Computed values

| Compound | System | Functional | Remark | Result |
|---|---|---|---|---|
| reaction Rh(Cp)* → Rh* + (Cp)* on Rh(100) | - | harmonic transition-state theory on rev-vdW-DF2 | this method missed its lab check on barriers | log10 of the forward rate constant in s⁻¹ at 200 °C 5.9; log10 of the forward rate constant in s⁻¹ at 300 °C 6.9; log10 of the forward rate constant in s⁻¹ at 400 °C 7.6; log10 of the reverse rate coefficient in s⁻¹ per surface site at 300 °C, for unit coverages of the reacting species 3.2 |
| the reaction CH3CH* → CH3* + CH* on Al/Cu-terminated θ-CuAl2(101) | - | harmonic transition-state theory on rev-vdW-DF2 | this method missed its lab check on barriers; the surface itself rearranges | log10 of the forward rate constant in s⁻¹ at 200 °C -3.9; log10 of the forward rate constant in s⁻¹ at 300 °C -1.0; log10 of the forward rate constant in s⁻¹ at 400 °C 1.1; log10 of the reverse rate coefficient in s⁻¹ per surface site at 300 °C, for unit coverages of the reacting species -0.7 |
| BH$_{3}$* → BH$_{2}$* + H* on Ru(10$\bar{1}$5) with 2.4 Me-amd per nm² | 1.69 nm² cell, Me-amd: N,N'-dimethylacetamidinate | harmonic transition-state theory on optB88-vdW//rev-vdW-DF2 | the same calculation in rev-vdW-DF2 missed its lab check on clean surfaces' barriers | log10 of the forward rate constant in s⁻¹ at 200 °C 12.6; log10 of the forward rate constant in s⁻¹ at 300 °C 12.7; log10 of the forward rate constant in s⁻¹ at 400 °C 12.8; log10 of the reverse rate coefficient in s⁻¹ per surface site at 300 °C, for unit coverages of the reacting species 10.3 |
| Si$_{2}$H$_{6}$* → 2 SiH$_{3}$* step on MoSi$_{2}$(112) (tetragonal, Si-terminated) at an Cl precoverage of 4.8 atoms per nm² | in-plane cell area 1.24 nm² | harmonic transition-state theory on optB88-vdW//rev-vdW-DF2 | the same calculation in rev-vdW-DF2 missed its lab check on clean surfaces' barriers; the surface itself rearranges; the layer rearranges into a higher form than its reference, and a lower one may exist; DFT didn't follow the whole path; further bonds break past the saddle | log10 of the forward rate constant in s⁻¹ at 200 °C 0.3; log10 of the forward rate constant in s⁻¹ at 300 °C 2.2; log10 of the forward rate constant in s⁻¹ at 400 °C 3.6; log10 of the reverse rate coefficient in s⁻¹ per surface site at 300 °C, for unit coverages of the reacting species -2.5; log₁₀ of the reaction probability per gas-surface collision at 300 °C, without blocking by the layer -10.4 |
| the reaction Al(CH3CH(CH2)CH3)(dmap)* → Al(CH3CH(CH2)CH3)* + dmap* on Al-terminated Ni2Al3(10-11) | dmap: 1-dimethylamino-2-propoxide | harmonic transition-state theory on optB88-vdW//rev-vdW-DF2 | the same calculation in rev-vdW-DF2 missed its lab check on barriers; DFT didn't follow the whole path | log10 of the forward rate constant in s⁻¹ at 200 °C 3.5; log10 of the forward rate constant in s⁻¹ at 300 °C 5.1; log10 of the forward rate constant in s⁻¹ at 400 °C 6.2; log10 of the reverse rate coefficient in s⁻¹ per surface site at 300 °C, for unit coverages of the reacting species 3.9 |
| reaction Ni(acac)2* → Ni(acac)* + acac* on Ni/Si-terminated NiSi(010) (axes b < a < c) | acac: acetylacetonate | harmonic transition-state theory on rev-vdW-DF2 | this method missed its lab check on barriers; the surface itself rearranges; the barrier may be far too high, as the path may not begin at the reactant's lowest pose | log10 of the forward rate constant in s⁻¹ at 200 °C 8.5; log10 of the forward rate constant in s⁻¹ at 300 °C 9.5; log10 of the forward rate constant in s⁻¹ at 400 °C 10.2; log10 of the reverse rate coefficient in s⁻¹ per surface site at 300 °C, for unit coverages of the reacting species 0.1; log10 of the reactive sticking probability at 300 °C 0.0 |
| CHCCCHCHO* + O* → CHCCCHCO* + OH* step on the (100) surface of Ir | - | harmonic transition-state theory on optB88-vdW//rev-vdW-DF2 | the same calculation in rev-vdW-DF2 missed its lab check on barriers | log10 of the forward rate constant in site⁻¹ s⁻¹ at 200 °C and unit coverages 1.9; log10 of the forward rate constant in site⁻¹ s⁻¹ at 300 °C and unit coverages 3.8; log10 of the forward rate constant in site⁻¹ s⁻¹ at 400 °C and unit coverages 5.2 |
| reaction Ru(chd)(CO)* → Ru(chd)* + CO* on Al/Ru-terminated RuAl(110) | chd: 1,3-cyclohexadiene | harmonic transition-state theory on rev-vdW-DF2 | this method missed its lab check on barriers | log10 of the forward rate constant in s⁻¹ at 200 °C 9.5; log10 of the forward rate constant in s⁻¹ at 300 °C 10.3; log10 of the forward rate constant in s⁻¹ at 400 °C 10.8; log10 of the reverse rate coefficient in s⁻¹ per surface site at 300 °C, for unit coverages of the reacting species 8.1 |
| CH$_{3}$CH$_{2}$I* → CH$_{2}$CH$_{2}$I* + H* on Mo(110) precovered with 1.8 CH$_{2}$CHCHCH$_{2}$/nm² | in-plane cell area 1.12 nm² | harmonic transition-state theory on r2SCAN+rVV10//rev-vdW-DF2 | the same calculation in rev-vdW-DF2 missed its lab check on clean surfaces' barriers; the layer has a lower arrangement that the search missed; the saddle is mainly another motion than the bond's breaking; further bonds break past the saddle | log10 of the forward rate constant in s⁻¹ at 200 °C 12.5; log10 of the forward rate constant in s⁻¹ at 300 °C 12.6; log10 of the forward rate constant in s⁻¹ at 400 °C 12.7 |
| dissociation of adsorbed Al(CH$_{3}$O)Cl into adsorbed AlCl and CH$_{3}$O on the Al-terminated (110) surface of D0₂₃ ZrAl$_{3}$ | - | harmonic transition-state theory on rev-vdW-DF2 | this method missed its lab check on barriers | log10 of the forward rate constant in s⁻¹ at 200 °C 5.1; log10 of the forward rate constant in s⁻¹ at 300 °C 6.3; log10 of the forward rate constant in s⁻¹ at 400 °C 7.2; log10 of the reverse rate coefficient in s⁻¹ per surface site at 300 °C, for unit coverages of the reacting species 9.2 |
| the reaction Cu(Cp)* → Cu(cyclo[CCHCHCHCH])* + H* on Al/Cu-terminated η2-CuAl(001) (axes b < c < a) | - | harmonic transition-state theory on r2SCAN+rVV10//rev-vdW-DF2 | the same calculation in rev-vdW-DF2 missed its lab check on barriers | log10 of the forward rate constant in s⁻¹ at 200 °C -1.9; log10 of the forward rate constant in s⁻¹ at 300 °C 0.5; log10 of the forward rate constant in s⁻¹ at 400 °C 2.2; log10 of the reverse rate coefficient in s⁻¹ per surface site at 300 °C, for unit coverages of the reacting species 2.3 |
| WCl$_{5}$* → WCl$_{4}$* + Cl* over Si-terminated tetragonal WSi$_{2}$(112) in the presence of 4.8 CH$_{3}$ per nm² | in-plane cell area 1.24 nm² | harmonic transition-state theory on optB88-vdW//rev-vdW-DF2 | the same calculation in rev-vdW-DF2 missed its lab check on clean surfaces' barriers; an adsorbed state may be short-lived; the surface itself rearranges; the layer rearranges into a higher form than its reference, and a lower one may exist; getting through the layer probably has a higher barrier; may be too fast, as any rise to the separated fragments isn't counted | log10 of the forward rate constant in s⁻¹ at 200 °C 4.0; log10 of the forward rate constant in s⁻¹ at 300 °C 5.4; log10 of the forward rate constant in s⁻¹ at 400 °C 6.3 |
| SiH$_{2}$I$_{2}$* dissociation to SiH$_{2}$I* + I* over Si-precovered, Si-terminated Mo$_{3}$Si(110) (8.9 adatoms/nm²) | in-plane cell area 1.35 nm² | harmonic transition-state theory on RPBE//rev-vdW-DF2 | DFT didn't follow the whole path; the reactant is unbound in this method, so this means little | log10 of the forward rate constant in s⁻¹ at 200 °C 5.5; log10 of the forward rate constant in s⁻¹ at 300 °C 6.6; log10 of the forward rate constant in s⁻¹ at 400 °C 7.3 |
| reaction H$_{2}$O* + Cl* → HCl* + OH* on Al-terminated NiAl(100) | - | harmonic transition-state theory on optB88-vdW//rev-vdW-DF2 | the same calculation in rev-vdW-DF2 missed its lab check on barriers; freeing the products takes more than this barrier; a lower minimum lies just before the saddle; no saddle, and the path may rise further; a reactant or product has no intact minimum | log10 of the forward rate constant in site⁻¹ s⁻¹ at 200 °C and unit coverages 5.7; log10 of the forward rate constant in site⁻¹ s⁻¹ at 300 °C and unit coverages 6.9; log10 of the forward rate constant in site⁻¹ s⁻¹ at 400 °C and unit coverages 7.8 |
| SiF$_{2}$N(CH$_{3}$)$_{2}$* dissociation into N(CH$_{3}$)$_{2}$* and SiF$_{2}$* on the Co/Si-terminated CoSi$_{2}$(110) surface | - | harmonic transition-state theory on rev-vdW-DF2 | this method missed its lab check on barriers; the saddle has no imaginary mode on a rigid slab | log10 of the forward rate constant in s⁻¹ at 200 °C 6.2; log10 of the forward rate constant in s⁻¹ at 300 °C 7.5; log10 of the forward rate constant in s⁻¹ at 400 °C 8.3; log10 of the reverse rate coefficient in s⁻¹ per surface site at 300 °C, for unit coverages of the reacting species 7.9 |
| reaction Hf(CH3O)(MeCp)2(CH3)* → Hf(CH3O)(MeCp)(CH3)* + (MeCp)* on Si-terminated HfSi(210) (axes b < c < a) | - | harmonic transition-state theory on optB88-vdW//rev-vdW-DF2 | the same calculation in rev-vdW-DF2 missed its lab check on barriers; DFT didn't follow the whole path | log10 of the forward rate constant in s⁻¹ at 200 °C 5.5; log10 of the forward rate constant in s⁻¹ at 300 °C 7.1; log10 of the forward rate constant in s⁻¹ at 400 °C 8.3; log10 of the reverse rate coefficient in s⁻¹ per surface site at 300 °C, for unit coverages of the reacting species -4.3; log10 of the reactive sticking probability at 300 °C 0.0 |
| surface reaction Al(CH$_{3}$)$_{2}$Cl(ads) → Al(CH$_{3}$)$_{2}$(ads) + Cl(ads) on Al/Sc-terminated Al$_{3}$Sc(111) initially covered with 7.7 Br adatoms per nm² | in-plane cell area 1.16 nm² | harmonic transition-state theory on optB88-vdW//rev-vdW-DF2 | the same calculation in rev-vdW-DF2 missed its lab check on clean surfaces' barriers; the saddle has no imaginary mode on a rigid slab; the saddle is mainly another motion than the bond's breaking; may be too fast, as any rise to the separated fragments isn't counted | log10 of the forward rate constant in s⁻¹ at 200 °C -0.4; log10 of the forward rate constant in s⁻¹ at 300 °C 1.6; log10 of the forward rate constant in s⁻¹ at 400 °C 2.9 |
| the reaction HfHCp(NH)* → HfCp(NH)* + H* on Hf/N-terminated HfN(100) | - | harmonic transition-state theory on optB88-vdW//rev-vdW-DF2 | the same calculation in rev-vdW-DF2 missed its lab check on barriers | log10 of the forward rate constant in s⁻¹ at 200 °C 1.6; log10 of the forward rate constant in s⁻¹ at 300 °C 3.6; log10 of the forward rate constant in s⁻¹ at 400 °C 5.1; log10 of the reverse rate coefficient in s⁻¹ per surface site at 300 °C, for unit coverages of the reacting species 9.0 |
| surface reaction SiHCl$_{3}$(ads) → SiHCl$_{2}$(ads) + Cl(ads) on Co/Si-terminated CoSi(100) with 13.7 Si adatoms per nm² | in-plane cell area 1.17 nm² | harmonic transition-state theory on rev-vdW-DF2 | this method missed its lab check on clean surfaces' barriers; the saddle is mainly another motion than the bond's breaking | log10 of the forward rate constant in s⁻¹ at 200 °C 6.1; log10 of the forward rate constant in s⁻¹ at 300 °C 7.2; log10 of the forward rate constant in s⁻¹ at 400 °C 8.0; log10 of the reverse rate coefficient in s⁻¹ per surface site at 300 °C, for unit coverages of the reacting species -1.9; log10 of the reactive sticking probability at 300 °C -5.2 |
| Si$_{3}$H$_{8}$(ads) → SiH$_{3}$SiH$_{2}$(ads) + SiH$_{3}$(ads) on Si-terminated TiSi$_{2}$(111) (C54 phase) precovered with 15.4×10¹⁴ F atoms/cm² | in-plane cell area 1.36 nm² | harmonic transition-state theory on rev-vdW-DF2 | this method missed its lab check on clean surfaces' barriers; the surface itself rearranges; the layer rearranges into a lower form than its reference; an adsorbed state may be short-lived; it may split as it lands; the layer has a lower arrangement that the search missed; counts from the reactant's rearranged layer; the top may be too high, as its layer is in a higher form than the reactant's; may include a further rebuilding of the surface; only an estimate, as no saddle converged | log10 of the forward rate constant in s⁻¹ at 200 °C -19.3; log10 of the forward rate constant in s⁻¹ at 300 °C -14.2; log10 of the forward rate constant in s⁻¹ at 400 °C -10.6 |
| decomposition of SiH$_{3}$N(CH$_{3}$)$_{2}$* to SiH$_{2}$N(CH$_{3}$)$_{2}$* + H* on Ru/Si-terminated RuSi(110) in the CsCl structure type, preloaded with 12.3 F/nm² | in-plane cell area 0.97 nm² | harmonic transition-state theory on RPBE//rev-vdW-DF2 | the surface itself rearranges; the layer rearranges into a lower form than its reference; an adsorbed state may be short-lived; it may split as it lands; the layer has a lower arrangement that the search missed; counts from the reactant's rearranged layer; may include a further rebuilding of the surface; may be too fast, as any rise to the separated fragments isn't counted | log10 of the forward rate constant in s⁻¹ at 200 °C 8.3; log10 of the forward rate constant in s⁻¹ at 300 °C 9.2; log10 of the forward rate constant in s⁻¹ at 400 °C 9.8 |